Computed values

Task: estimate the r²SCAN result for orthorhombic Cd₃MgS₃Te in Amm2, no. 38.
Answer: ΔH_f -0.8 eV atom⁻¹

Q: What does rMS-RPBEl give for YCrNi4 in F-43m?
A: The ΔH_f is -0.2 eV atom⁻¹.

Task: estimate the GGA-PBEsol result for orthorhombic Co₃Si in Cmcm, no. 63.
Answer: ΔH_f -0.4 eV atom⁻¹

Task: estimate the vdW-DF2 result for tetragonal Ba₃Lu₂S₆ in I4/mmm, no. 139 (remark: doubtful: it includes the strain energy of another functional's geometry).
Answer: ΔH_f -2.5 eV atom⁻¹

Task: estimate the vdW-DF-C09 result for monoclinic CaTa₂O₆ in C2/m, no. 12.
Answer: ΔH_f -3.3 eV atom⁻¹

Task: estimate the MACE-MPA-0 (machine-learned potential) result for orthorhombic HfZrMn₃Ge₄ in Fmm2, no. 42.
Answer: ΔH_f -0.4 eV atom⁻¹

Task: estimate the r²SCAN result for tetragonal EuCo₄P₃ in P4/mmm, no. 123 (remark: doubtful: it includes the strain energy of another functional's geometry).
Answer: ΔH_f -0.8 eV atom⁻¹

Q: What does GGA-PBEsol give for corundum-type Mg₄Ta₂O₉ in P-3c1, no. 165 (P-3c1 order with 50% unlike pairs)?
A: The ΔH_f is -2.9 eV atom⁻¹.

Q: What does PBEsol+D3 give for triclinic C₁₀H₅ClF₂N₂OS in P-1, no. 2 (remark: doubtful: it includes the strain energy of another functional's geometry)?
A: The ΔH_f is -0.3 eV atom⁻¹.

Q: What does rVV10 give for monoclinic In₂PdHg₂Cl₈ in C2/m, no. 12?
A: The ΔH_f is -0.8 eV atom⁻¹.

Task: estimate the BEEF-vdW result for rhombohedral Pd₄In₃ in R-3, no. 148.
Answer: ΔH_f -0.5 eV atom⁻¹

Task: estimate the WC result for theta-Ni₂Si in P6₃/mmc, no. 194 (remark: doubtful: it includes the strain energy of another functional's geometry).
Answer: ΔH_f -0.5 eV atom⁻¹
When Ni2Si (orthorhombic, Pnma) is measured, the formation enthalpy is -34.1 kcal/mol (298 K).

Task: estimate the DFT-LDA result for Mo2Ru7Co in P3m1 (remark: doubtful: it includes the strain energy of another functional's geometry).
Answer: ΔH_f 0.1 eV atom⁻¹

Task: estimate the MACE-MPA-0 (machine-learned potential) result for tetragonal CoPd₄Ni₂Au in P4mm, no. 99.
Answer: ΔH_f 0.0 eV atom⁻¹

Q: What does r²SCAN give for tetragonal Mg₂La₂Sb₂N in I4/mmm, no. 139?
A: The ΔH_f is -1.2 eV atom⁻¹.

Task: estimate the PET-OMat-S (machine-learned potential) result for Pd2SnSb in Amm2.
Answer: ΔH_f -0.4 eV atom⁻¹

Task: estimate the DFT-LDA result for Ga5AlP4Sb2 in Pmm2 (remark: doubtful: it includes the strain energy of another functional's geometry).
Answer: ΔH_f -0.3 eV atom⁻¹

Q: What does r²SCAN give for Ni3AgSn2Sb in Cm?
A: The ΔH_f is -0.1 eV atom⁻¹.

Q: What does PET-OMat-S (machine-learned potential) give for tetragonal CaPdBN in P4/nmm, no. 129?
A: The ΔH_f is -1.0 eV atom⁻¹.

Task: estimate the HSE result for PtBiSe in Pmn21 (remark: doubtful: it includes the strain energy of another functional's geometry).
Answer: ΔH_f -0.4 eV atom⁻¹

Q: What does vdW-DF-cx give for monoclinic Cs₃RhClF₅ in Cm, no. 8?
A: The ΔH_f is -2.5 eV atom⁻¹.

Q: What does mBEEF give for tetragonal Sr₂Pd₃AgBi₄ in P-4m2, no. 115?
A: The ΔH_f is -0.7 eV atom⁻¹.

Q: What does GGA-PBEsol give for cubic PuCo₂ in Fd-3m, no. 227 (remark: doubtful)?
A: The ΔH_f is -0.3 eV atom⁻¹.

Q: What does MACE-MPA-0 (machine-learned potential) give for 2H-NbSe₂ in P6₃/mmc, no. 194 (remark: doubtful: it includes the strain energy of another functional's geometry)?
A: The ΔH_f is -0.8 eV atom⁻¹.

Task: estimate the SevenNet-l3i5 (machine-learned potential) result for cubic MnCo₁₅ in Pm-3m, no. 221.
Answer: ΔH_f 0.1 eV atom⁻¹

Q: What does WC give for cubic Si₃Bi₄ in P-43m, no. 215?
A: The ΔH_f is 0.3 eV atom⁻¹.

Q: What does MS-PBEl give for tetragonal Nb₂N in I4₁/amd, no. 141?
A: The ΔH_f is -0.8 eV atom⁻¹.
Experimentally, Nb2N (phase not stated) has a formation enthalpy of -59.9 kcal/mol (298 K).

Q: What does HSE give for orthorhombic Mg₂Cd₃Se₄Te in Imm2, no. 44?
A: The ΔH_f is -1.0 eV atom⁻¹.

Q: What does DFT-LDA give for tetragonal Cs₃RbS₂ in P-4m2, no. 115?
A: The ΔH_f is -1.1 eV atom⁻¹.

Task: estimate the r²SCAN result for trigonal Sn₇Pb₇Si₂ in P3m1, no. 156.
Answer: ΔH_f 0.2 eV atom⁻¹

Task: estimate the r²SCAN result for hexagonal Sc₃RuCoGa₄ in P-6, no. 174.
Answer: ΔH_f -0.6 eV atom⁻¹

Q: What does HSE give for NaLiTa2O6 in R3 (R3 order with 50% unlike pairs)?
A: The ΔH_f is -2.6 eV atom⁻¹.